MgRu2O6 (#162)
functional: r2SCAN meta-GGA
effective mass of electrons: 2.10 mₑ

C4H8N2O4 (#61)
functional: r2SCAN+rVV10 shifted to the HSE06 gap
RI (long-wavelength limit): 1.62
ε_∞: 2.63
refractive index at 589 nm: 1.64
optical birefringence (λ → ∞): 0.173
Δn at 589 nm: 0.187
ν_d: 55

EuTl3 (Pm-3m)
functional: r2SCAN meta-GGA
unscreened Drude plasma frequency ħω_p: 6.12 eV
energy of the lowest plasmon mode: 10.44 eV
localised surface plasmon Q factor (−ε_1/ε_2) for 633 nm light: 1.7
total solar absorptance of an opaque surface: 19 %
fraction of daylight transmitted by a 10-nm-thick film: 32 %
average interband ε₂ between 800 and 2500 nm: 52

C12H14CuN4O5 (#5)
functional: r2SCAN+rVV10
maximum spin moment within an atomic sphere: 0.66 μB

Cs2LiSbCl6 (#225)
functional: r2SCAN+rVV10
distance between the nearest lithium and chlorine atoms: 2.56 angstrom
distance between the nearest antimony and chlorine atoms: 2.64 angstrom
distance between the nearest cesium and chlorine atoms: 3.68 angstrom

Ca2Rh3IrSn4 (#115)
functional: r2SCAN meta-GGA
Sn 5p orbital occupancy per atom: 2.8
occupied Sn 5p band center relative to the Fermi level: -3.32 eV

bcc Bi
functional: r2SCAN+rVV10
optical absorption per unit volume of a small spherical particle in water between 400 and 700 nm: 9.2 μm²/μm³
optical absorption per unit volume of a small spherical particle in water between 700 and 1350 nm: 1.6 μm²/μm³

Zr2Si (#62)
functional: r2SCAN meta-GGA
ω_p: 2.44 eV
root-mean-square Fermi velocity: 2.52 ×10⁵ m/s
ρλ: 22.2 ×10⁻¹⁶ Ω m²
lowest Drude plasma frequency: 2.29 eV
highest plasma frequency ω_p in any direction: 2.69 eV
ρλ product along the best axis: 17.9 ×10⁻¹⁶ Ω m²